Calculated properties

Crystal; Symmetry; Case; Functional; Remark; Volume [Å³ per atom]
LaYSbBi; R3m; -2% uniaxial strain along [11-20]; r2SCAN; -; 33.1
La2Zn3Si; Fmmm; -; PET-OMAD-S (machine-learned potential); doubtful: it relaxed to a cell whose proportions differ from the given one's by over 8%; 21.5
CdHg3S4; R3m; -1.2% uniaxial strain along [11-20]; Stillinger-Weber (force field); -; 24.9
CeLaCd3Pb3; P-4m2; +1.2% equibiaxial strain in (100); SevenNet-0 (machine-learned potential); -; 28.3